Simulation summary

Compound  Space group  Case  Theory  Remark  Result
NbS3-HP  P21/m  r2SCAN structure, axes b < a < c  LAK  without dispersion, so weakly bound layers or chains may lie too far apart  resistivity times electron mean free path (same λ for all states, from the directional mean of the conductivity) 67.1 ×10⁻¹⁶ Ω m²
AlAg2Li  Fm-3m  -  TASK  not checked against measurements  ρ₀λ product (constant mean free path approximation) 8.80 ×10⁻¹⁶ Ω m²
Sr2Rh5B4  Fmmm  r2SCAN structure, axes a < b < c  r2SCAN+SOC  -  ρ₀λ product along a (constant mean free path approximation) 18.0 ×10⁻¹⁶ Ω m²; b-axis ρ₀λ figure of merit in the constant-mean-free-path approximation 20.8 ×10⁻¹⁶ Ω m²; ρ₀λ product along c (constant mean free path approximation) 20.0 ×10⁻¹⁶ Ω m²; resistivity times electron mean free path (same λ for all states, from the directional mean of the conductivity) 19.5 ×10⁻¹⁶ Ω m²
Rh3Se8  R-3  r2SCAN-relaxed structure  HSE06  -  ρ₀λ product along a (constant mean free path approximation) 27.7 ×10⁻¹⁶ Ω m²; ρ₀λ product along c (constant mean free path approximation) 219 ×10⁻¹⁶ Ω m²; resistivity times electron mean free path (same λ for all states, from the directional mean of the conductivity) 39.0 ×10⁻¹⁶ Ω m²